Calculated properties

In experiments on Ti2CS (P63/mmc), the density is 4.62 g/cm³ (theoretical density from lattice parameters) and a = 3.208, c = 11.21 Å (powder, 298 K, synchrotron X-ray diffraction).
Task: estimate the DFT-PBEsol result for Ti2CS (space group P63/mmc).
Answer: calculated density 4.788 g cm⁻³, avg. NN distance rNN 2.226 Å, unit cell dimension a 3.169 Å, c lattice constant 11.15 Å and mean distance between the titanium site and the 3 closest atoms 2.141 Å

Q: What does DFT-PBEsol give for SiGe (space group R-3m, rhombohedral)?
A: The atomic volume is 21.5 Å^3/atom.

Q: What does rev-vdW-DF2 give for PbSi3C3Sn (space group P3m1, trigonal) (+1.6% biaxial strain parallel to (0001)) (remark: doubtful: the k-mesh, or the interpolation on it, may be too coarse)?
A: The density of states within about 0.2 eV of the Fermi energy is 0.248 states/eV per atom.

Task: estimate the DFT (r2SCAN) result for Be2C (space group Fm-3m) (-0.75% uniaxial strain along [111]).
Answer: computed energy band gap 1.52 eV